Task: estimate the DFT-r2SCAN result for Co migration by the vacancy mechanism in Ni2Al3 (P-3m1) (on Al's site, paired with a vacancy of Al, rich limits set by the pure elements or spontaneous vacancies, ignoring other compounds) (remark: this method missed its lab check; an upper bound; diffusion in real samples may be far faster).
Answer: Ni-rich activation energy for diffusion via equilibrium vacancies 3.17 eV and Al-rich activation energy for diffusion via equilibrium vacancies 4.23 eV

Task: estimate the r²SCAN+rVV10 result for the reaction O-Al(NMe2)2* + NH3 → O-Al(NH2)(NMe2)* + HNMe2 (co-reactant's ligand exchange; following O-H* + Al(NMe2)3 → O-Al(NMe2)2* + HNMe2; the grafted Al is bonded to one O and one OH of the surface) on SiO<sub>2</sub>(101) (α-cristobalite, 4.9 single silanols/nm²) (computational cell spanning 1.63 nm^2) (remark: the saddle covers only a later part of the step).
Answer: Δμ<sub>⊥</sub> per cell (TS minus unreacted surface, positive toward vacuum) 0.58 e Å

Task: estimate the transition-state theory on rev-vdW-DF2//r²SCAN+rVV10 result for the reaction BCl3(g) → BCl2* + Cl* (dissociative adsorption; BCl2 goes to the Ge rest atom and Cl to the Ge adatom) at an adatom and the nearest rest atom (bare Ge and bare Ge) on clean Ge(111)-2×2 with adatoms (1.66 nm² cell) (remark: r2SCAN+rVV10 missed its lab check on barriers).
Answer: log10 of the number of barrier crossings per second per free site from the gas at 1 Torr, 300 °C 4.4, log10 of the number of barrier crossings per second per free site from the gas at 1 Torr, 400 °C 4.0, log10 of the number of barrier crossings per second per free site from the gas at 1 Torr, 500 °C 3.7, base-10 logarithm of the rate constant (s⁻¹) at 300 °C, with the adsorbed state as the initial state 9.0, base-10 logarithm of the rate constant (s⁻¹) at 400 °C, with the adsorbed state as the initial state 9.5 and base-10 logarithm of the rate constant (s⁻¹) at 500 °C, with the adsorbed state as the initial state 10.0

Q: What does DFT-r2SCAN give for an interstitial Pt in OSG (SiCOH) (a quarter of bridging linkages CH<sub>2</sub>) (net charge -1, mean of per-cell minimum-energy sites) (remark: the glass is a bond-switching model)?
A: The Pt Bader charge is -0.56 e and the total magnetization is 1 μB.

Q: What does PBEsol ΔSCF on r²SCAN+rVV10 geometries give for an F atom (in a molecule with no bond to the surface; bonded to Cl) of intact adsorbed ClF3 on Si(100)-(2×1), with one OH and one H on each dimer, and every OH on the same side of the row (coverage 0.85 per nm²) (remark: the surface is metastable, as it has a lower form; at best metastable, as a reacted form is lower; less sure, as electrons probably drifted into a level that the hole pulls down; a charge-transfer final state, so the main line may lie higher)?
A: The F 1s core ionization energy (relative to the vacuum level of the surface with no adsorbate, calibrated using one experimental peak) is 688.96 eV.

Task: estimate the DFT-r2SCAN result for P on Ge's site next to interstitial O in zinc-blende SiGe (F-43m) (an ordered alloy, charge -1, C2v symmetry, local vibrational mode: the highest of 8, an asymmetric Si-O-Si stretch).
Answer: vibrational frequency in the harmonic approximation 723 1/cm, ω<sub>harm</sub> (64-site cell, 1 k-point) 722 1/cm and harmonic frequency ω with the defect oxygen atom labeled as ¹⁸O instead of ¹⁶O 690 1/cm

Q: What does binary-encounter-Bethe (BEB) theory on G0W0 levels//ωB97X-D3(BJ) give for gaseous Si(OMe)3(Me-amd) (name: (N,N'-dimethylacetamidinato)trimethoxysilane) (remark: not checked against measurements)?
A: The total electron impact ionisation cross-section at 70 eV is 33.0 Å², the total electron impact ionisation cross-section at 100 eV is 32.6 Å², the total electron impact ionisation cross-section at 200 eV is 26.3 Å², the total electron impact ionisation cross-section at 500 eV is 15.6 Å² and the total electron impact ionisation cross-section at 1000 eV is 9.52 Å².

Q: What does DD-r²SCAN give for a complex of Mg on the Cu site and a missing Cu atom in cuprite Cu<sub>2</sub>O (lowest formation energy configuration for each q) (remark: not checked against measurements)?
A: The lowest eigenvalue of the elastic dipole tensor in charge state 0 (positive for lattice expansion) is -18.5 eV, the second-largest principal component of the elastic dipole tensor for charge state 0 (positive if the defect expands the lattice) is -13.9 eV and the P<sub>1</sub> in the 0 charge state (elastic dipole principal values ordered P<sub>1</sub> ≥ P<sub>2</sub> ≥ P<sub>3</sub>, positive for dilatation of the crystal) is -12.6 eV.

Q: What does r²SCAN+rVV10 give for the band of the bend of OH bonded to Ga (mixed with the bend of OH bonded to two Zn; one mode per cell) at the reacting site before the step O-SiH2(NEt2)* + H2O → O-SiH2(OH)* + HNEt2 (earlier: SiH2(NEt2)2 binds at O-H and loses NEt2 as HNEt2) on amorphous InGaZnO<sub>4</sub> with 6.9 OH/nm² (slab model with a cell area of 1.2 nm²) (remark: such values missed their lab check in r2SCAN+rVV10; one small patch, and a learned potential made the glass)?
A: The vibrational frequency in the harmonic approximation is 826 1/cm.

Task: estimate the r²SCAN with a full core hole result for an O atom (neighbours Ga at 1.84 Å (which has 5 O), Zn at 1.97 Å (4 O), In at 2.06 Å (5 O)) in amorphous indium gallium zinc oxide with an atomic ratio of In:Ga:Zn = 2:3:1 (melt-quench model no. 8, without defects, 1 eV smearing, energy calibration from the experimental ZnO peak position) (remark: not checked against measurements; a learned potential made the glass).
Answer: O K-edge XANES peak height (absolute cross section, peak 1 of 3) 1.06 Mb, σ<sub>abs</sub> at O K-edge peak 2 of 3 0.40 Mb and σ<sub>abs</sub> at the 3rd of 3 O K-edge peaks 0.44 Mb

Q: What does harmonic transition-state theory on RPBE//rev-vdW-DF2 give for the surface reaction SiHCl<sub>3</sub>(a) → SiCl<sub>3</sub>(a) + H(a) on the Si termination of NiSi<sub>2</sub>(111) in the presence of 15.6 preadsorbed Si atoms per nm² (periodic surface cell of 1.15 square nanometres) (remark: may be too fast, as any rise to the separated fragments isn't counted)?
A: The log10 of the reaction probability per incident gas molecule at 300 °C is -14.1.

Q: What does DFT-HSE06 give for a complex of Al on the Ga site and Zn on the Ga site in β-Ga<sub>2</sub>O<sub>3</sub> (charge 0, spin 1/2, on the Ga site with 4 O at a mean 1.84 Å and the Ga site with 6 O at a mean 2.00 Å, about C1 symmetry, nucleus: Ga with 4 O at 1.81 to 1.91 Å, 1.91 Å from the atom with the most spin)?
A: The C<sub>Q</sub>(⁶⁹Ga) is 29.4 MHz, the asymmetry parameter of the electric-field-gradient (EFG) tensor is 0.74, the Voronoi atomic spin population ρ is -0.006 electrons, the PAW-sphere s spin population of the atom is -0.004 electrons, the N<sub>p</sub>↑ − N<sub>p</sub>↓ in the atom's PAW sphere is -0.009 electrons and the d contribution to the site's PAW-sphere spin magnetisation is 0.003 electrons.